Q: What does r2SCAN give for Sr3Zn2Si2 in C2/m?
A: The mean imaginary dielectric constant ε₂ due to interband transitions at wavelengths of 800 to 2500 nm is 16.

Task: estimate the r2SCAN result for ordered LaRh2Ga1.5Al0.5 in P-4m2.
Answer: mean imaginary dielectric constant ε₂ due to interband transitions at wavelengths of 800 to 2500 nm 40

Task: estimate the r2SCAN result for FePd6Te in P4/mmm.
Answer: mean imaginary dielectric constant ε₂ due to interband transitions at wavelengths of 800 to 2500 nm 49

Q: What does r2SCAN give for V2Ru3Pt in I4_1/amd?
A: The mean imaginary dielectric constant ε₂ due to interband transitions at wavelengths of 800 to 2500 nm is 77.

Task: estimate the r2SCAN result for ZrAl3-type Pd3In in I4/mmm.
Answer: mean imaginary dielectric constant ε₂ due to interband transitions at wavelengths of 800 to 2500 nm 57

Task: estimate the r2SCAN result for ZrPt5Au2 in Fmmm.
Answer: mean imaginary dielectric constant ε₂ due to interband transitions at wavelengths of 800 to 2500 nm 49

Task: estimate the r2SCAN result for CaLaRu2Sn2 in P4mm.
Answer: mean imaginary dielectric constant ε₂ due to interband transitions at wavelengths of 800 to 2500 nm 20

Q: What does r2SCAN give for PdCuZnGa in F-43m?
A: The mean imaginary dielectric constant ε₂ due to interband transitions at wavelengths of 800 to 2500 nm is 2.1.

Q: What does r2SCAN give for Sr4Pt3Au in Pmm2?
A: The mean imaginary dielectric constant ε₂ due to interband transitions at wavelengths of 800 to 2500 nm is 11.

Q: What does r2SCAN give for YSc2In9 in P4/mmm?
A: The mean imaginary dielectric constant ε₂ due to interband transitions at wavelengths of 800 to 2500 nm is 36.

Q: What does r2SCAN give for Y3RuIn2 in Cmmm?
A: The mean imaginary dielectric constant ε₂ due to interband transitions at wavelengths of 800 to 2500 nm is 35.

Q: What does r2SCAN give for HfNb6Sn6 in P6/mmm?
A: The mean imaginary dielectric constant ε₂ due to interband transitions at wavelengths of 800 to 2500 nm is 39.

Q: What does r2SCAN give for BaPd2P4 in I4/mmm?
A: The mean imaginary dielectric constant ε₂ due to interband transitions at wavelengths of 800 to 2500 nm is 17.

Q: What does r2SCAN give for Ba3Rh3In in Cmcm?
A: The mean imaginary dielectric constant ε₂ due to interband transitions at wavelengths of 800 to 2500 nm is 24.

Task: estimate the r2SCAN result for SrAgZnSi2 in I-4m2.
Answer: mean imaginary dielectric constant ε₂ due to interband transitions at wavelengths of 800 to 2500 nm 8.9

Q: What does r2SCAN give for Ti2Rh3Ir3 in Pmmm?
A: The mean imaginary dielectric constant ε₂ due to interband transitions at wavelengths of 800 to 2500 nm is 38.

Task: estimate the r2SCAN result for MgNi6In8 in R-3.
Answer: mean imaginary dielectric constant ε₂ due to interband transitions at wavelengths of 800 to 2500 nm 18

Q: What does r²SCAN+rVV10 give for HgSnSe in Cmme?
A: The mean imaginary dielectric constant ε₂ due to interband transitions at wavelengths of 800 to 2500 nm is 15.

Q: What does r2SCAN give for HfSbS in C2/m?
A: The mean imaginary dielectric constant ε₂ due to interband transitions at wavelengths of 800 to 2500 nm is 13.

Task: estimate the r2SCAN result for BaAgAl6 in P4/mmm.
Answer: mean imaginary dielectric constant ε₂ due to interband transitions at wavelengths of 800 to 2500 nm 28

Q: What does r2SCAN give for fluorite-type LaH2?
A: The mean imaginary dielectric constant ε₂ due to interband transitions at wavelengths of 800 to 2500 nm is 0.03.

Task: estimate the r²SCAN+rVV10 result for Y3MgC3 in Pmma.
Answer: mean imaginary dielectric constant ε₂ due to interband transitions at wavelengths of 800 to 2500 nm 22

Task: estimate the r2SCAN result for MoSi2-type Ti2Zn in I4/mmm.
Answer: mean imaginary dielectric constant ε₂ due to interband transitions at wavelengths of 800 to 2500 nm 24

Task: estimate the r2SCAN result for Ti2Ta3Si4 in P2_1/c.
Answer: mean imaginary dielectric constant ε₂ due to interband transitions at wavelengths of 800 to 2500 nm 40